When the gas-phase dissociative ionization e⁻ + Ru(acac)(cod) → Ru(cod)⁺ + acac + 2 e⁻ (acac: acetylacetonato, cod: 1,5-cyclooctadiene) is calculated with ωB97M-V//ωB97X-D3(BJ) (remark: not checked against measurements), the thermodynamic energy threshold E_thr at 0 K is 10.34 eV.
We ran B2GP-PLYP-D3(BJ)//ωB97X-D3(BJ) on the gas-phase dissociative electron attachment e⁻ + HfCl3(OPh) → HfCl3⁻ + OPh (remark: not checked against measurements; spin-contaminated) and found that its thermodynamic energy threshold E_thr at 0 K is 3.56 eV.
When the gas-phase dissociative electron attachment e⁻ + MoO2Cl(OEt) → MoO2Cl + OEt⁻ is calculated with PBE0-D3(BJ)//ωB97X-D3(BJ) (remark: not checked against measurements), the thermodynamic energy threshold E_thr at 0 K is 2.61 eV.
We ran B2GP-PLYP-D3(BJ)//ωB97X-D3(BJ) on the gas-phase ion-pair formation e⁻ + InH(NMe2)2 → InH(NMe2)⁺ + NMe2⁻ + e⁻ (remark: not checked against measurements) and found that its thermodynamic energy threshold E_thr at 0 K is 8.47 eV.
When the gas-phase dissociative electron attachment e⁻ + EtCp → C7H8⁻ (SMILES CCC1=CC=C[C]1) + H (parent molecule: ethylcyclopentadienyl radical) is calculated with r2SCAN-D4//ωB97X-D3(BJ) (remark: not checked against measurements), the thermodynamic energy threshold E_thr at 0 K is 3.10 eV.
We ran PBE0-D3(BJ)//ωB97X-D3(BJ) on the gas-phase dissociative ionization e⁻ + CH3CHF2 → CHF2CH2 + H⁺ + 2 e⁻ (parent molecule: 1,1-difluoroethane) and found that its thermodynamic energy threshold E_thr at 0 K is 17.94 eV.
We ran r2SCAN-D4//ωB97X-D3(BJ) on the gas-phase electron-impact dissociative ionization SiF3O + e⁻ → F⁺ + SiOF2 + 2e⁻ (remark: not checked against measurements) and found that its thermodynamic energy threshold E_thr at 0 K is 21.82 eV.
We ran CCSD(T)//ωB97X-D3(BJ) on the gas-phase dissociative electron attachment e⁻ + MoH2 → MoH + H⁻ (remark: not checked against measurements) and found that its thermodynamic energy threshold E_thr at 0 K is 1.66 eV.
We ran CCSD(T)//ωB97X-D3(BJ) on dissociative electron capture by gaseous BH2Br to give BH2 + Br⁻ (remark: not checked against measurements) and found that its thermodynamic energy threshold E_thr at 0 K is 1.26 eV.
We ran PBE0-D3(BJ)//ωB97X-D3(BJ) on the gas-phase dissociative electron attachment e⁻ + GeHF3 → GeHF2⁻ + F (remark: not checked against measurements) and found that its thermodynamic energy threshold E_thr at 0 K is 2.74 eV.
When the gas-phase ion-pair formation e⁻ + GeF4(py) → GeF4⁻ + pyridine⁺ + e⁻ (py: pyridine) is calculated with r2SCAN-D4//ωB97X-D3(BJ) (remark: not checked against measurements), the thermodynamic energy threshold E_thr at 0 K is 8.13 eV.
When the electron-induced cleavage of a free Pt(CO)2(PH3) molecule into neutral Pt(CO)2, the PH3⁺ fragment ion and 2 outgoing electrons is calculated with ωB97M-V//ωB97X-D3(BJ) (remark: not checked against measurements), the thermodynamic energy threshold E_thr at 0 K is 10.74 eV.
When the gas-phase dissociative ionization e⁻ + GeCl2(OH) → GeCl2⁺ + OH + 2 e⁻ is calculated with PBE0-D3(BJ)//ωB97X-D3(BJ) (remark: not checked against measurements), the thermodynamic energy threshold E_thr at 0 K is 12.22 eV.
When the gas-phase dissociative ionization e⁻ + HfCp2(OH)2 → HfCp2(OH)⁺ + OH + 2 e⁻ is calculated with r2SCAN-D4//ωB97X-D3(BJ) (remark: not checked against measurements), the thermodynamic energy threshold E_thr at 0 K is 10.34 eV.
When the gas-phase dissociative electron attachment e⁻ + BMe(NMe2) → B(NMe2) + CH3⁻ is calculated with ωB97M-V//ωB97X-D3(BJ) (remark: not checked against measurements), the thermodynamic energy threshold E_thr at 0 K is 2.76 eV.
We ran B2GP-PLYP-D3(BJ)//ωB97X-D3(BJ) on electron attachment to an isolated Mo(CF3)F5 molecule with dissociation into neutral MoF5 and the CF3⁻ anion (remark: not checked against measurements) and found that its thermodynamic energy threshold E_thr at 0 K is -0.75 eV.
We ran ωB97M-V//ωB97X-D3(BJ) on the gas-phase dissociative electron attachment e⁻ + GaMe(NH2) → GaMe + NH2⁻ (remark: not checked against measurements) and found that its thermodynamic energy threshold E_thr at 0 K is 1.38 eV.
We ran r2SCAN-D4//ωB97X-D3(BJ) on the gas-phase dissociative ionization e⁻ + SiCl3(Me-amd) → SiCl3 + Me-amd⁺ (rearranged) + 2 e⁻ (Me-amd: N,N'-dimethylacetamidinato) (remark: not checked against measurements) and found that its thermodynamic energy threshold E_thr at 0 K is 12.24 eV.
When the MnH(CO)4⁻ + CO channel of dissociative attachment to MnH(CO)5 in the gas phase is calculated with B2GP-PLYP-D3(BJ)//ωB97X-D3(BJ) (remark: not checked against measurements), the thermodynamic energy threshold E_thr at 0 K is -0.59 eV.
When the LaCl3⁻ + AsH3 channel of dissociative attachment to LaCl3(AsH3) in the gas phase is calculated with ωB97M-V//ωB97X-D3(BJ) (remark: not checked against measurements), the thermodynamic energy threshold E_thr at 0 K is -0.80 eV.
When dissociative electron capture by gaseous BH2 to give BH + H⁻ is calculated with CCSD(T)//ωB97X-D3(BJ) (remark: not checked against measurements), the thermodynamic energy threshold E_thr at 0 K is 2.67 eV.
We ran ωB97M-V//ωB97X-D3(BJ) on the gas-phase dissociative ionization e⁻ + ZrCl3(NEtMe) → ZrCl3 + NEtMe⁺ (rearranged) + 2 e⁻ (remark: not checked against measurements) and found that its thermodynamic energy threshold E_thr at 0 K is 9.02 eV.
We ran r2SCAN-D4//ωB97X-D3(BJ) on the gas-phase dissociative ionization e⁻ + SnH3(NHMe) → SnH2(NHMe) + H⁺ + 2 e⁻ (remark: not checked against measurements) and found that its thermodynamic energy threshold E_thr at 0 K is 16.46 eV.
We ran CCSD(T)//ωB97X-D3(BJ) on the gas-phase ion-pair formation e⁻ + CrO2Cl → CrOCl⁺ + O⁻ + e⁻ (remark: not checked against measurements; some of this molecule's thresholds have a large triples correction; spin-contaminated; a ground state's spin is unsure) and found that its thermodynamic energy threshold E_thr at 0 K is 12.54 eV.